DFT results

DFT-r2SCAN predicts that the (010) surface of barium gallium oxide Ba₄GaO (P2₁/m) (Ba termination above Ba₂GaO) has a surface energy γ of 0.33 J/m^2.
DFT-r2SCAN gives the (101̄1) surface of Ti-Bi compound TiBi (P6₃/mmc) (half a layer of Ti termination above Bi) a surface energy γ of 0.60 J/m^2.
r2SCAN+rVV10 predicts that the (100) surface of PuSbTe (P4/nmm) (PuSbTe termination above PuSbTe) has a surface energy γ of 1.00 J/m^2.
DFT-r2SCAN predicts that the (001) surface of strontium aluminum oxide Sr₃Al₂O₆ (I4/mmm) (O termination above Sr) has a surface energy γ of 0.70 J/m^2.
r2SCAN+rVV10 predicts that the (001) surface of chalcopyrite CuGaTe₂ (I4̄2d) (half a layer of Te termination above CuGa) has a surface energy γ of 0.71 J/m^2.
r2SCAN+U gives the (201̄) surface of yttrium vanadium oxide Y₂VO₅ (C2/c) (O termination above O) a surface energy γ of 0.86 J/m^2.
r2SCAN+U predicts that the (011̄) surface of SrZnCr(PO₄)₂ (P1̄) (2 O termination above O and Cr) has a surface energy γ of 0.50 J/m^2.
r2SCAN+rVV10 gives the (112̄0) surface of ordered Mg₀.₅Cd₀.₅Te (P3m1) (MgCdTe₂ termination above MgCdTe₂) a surface energy γ of 0.39 J/m^2.